Simulation summary

compound & case & method & remark & total kinetic energy of the slab atoms after 0.1 fs [eV] & total kinetic energy of the slab atoms after 1 fs [eV] & total kinetic energy of the slab atoms after 2 fs [eV] & total kinetic energy of the slab atoms after 2.9 fs [eV] & total kinetic energy of the slab atoms after 3.8 fs [eV] & total kinetic energy of the slab atoms after 4.1 fs [eV] \\
\hline
amorphous SiO2 with 1.4 free OH per nm² & one impact of a neutral 25 eV H atom, incident along the normal, on a line that passes 0.34 Å from O 0.6 Å below the top and 1.46 Å from Si 1.2 Å below the top, slab at 0 K, depths below the host's highest atom, negative above it & r2SCAN molecular dynamics & one trajectory, not a mean; a learned potential made the glass & 0.00 & 0.00 & 0.00 & 0.00 & 0.49 & 1.60 \\